{"formula": "PrFeGe₃", "sg": "No. 107", "xc": "r2SCAN", "remark": "4f moments left out", "net spin moment [μB per atom]": 0.21}
{"formula": "Li₃Zn₂Sn₄", "sg": "No. 194", "xc": "r2SCAN+rVV10", "net spin moment [μB per atom]": 0.00}